According to r2SCAN, the Ti5NbBi2 (1 1 0) surface (space group P-4m2, no. 115) (top layer 2 Ti, then TiNb) has a vacuum work function of 3.42 eV.

According to r2SCAN, the 4H-silicon carbide (11-20) surface (space group P63mc, no. 186) (top layer SiC, then SiC, from the bulk band edges) has a valence band maximum below the vacuum level of 6.07 eV. Experimentally, SiC (cubic, F-43m) has an ionisation energy of 7 eV (photoemission threshold).

At the r2SCAN level, the BaPt2S3 (1 0 0) surface (space group P41212, no. 92) (top layer Pt, then S) shows a Δz of surface Pt (positive away from the slab center) of -0.21 angstrom.

According to r²SCAN with HSE06 band edges, a cerium dopant on a lithium site (Ce_Li) in Cs3LiTi7O16 (space group P1, no. 1) (remark: further charges may be stable) has a number of singly occupied orbitals in the +3 charge state of 0.00, a number of singly occupied orbitals in the +2 charge state of 1 and a number of singly occupied orbitals in the +1 charge state of 2.